formula, case, functional, remark, Bader charge of that O [e]
interstitial O in amorphous InGaZnO4 of low density (5.53 g/cm³), "charge -1, with O bonded to Ga at 1.86 Å, In at 2.19 Å, In at 2.27 Å", r²SCAN, a learned potential made the glass, -1.17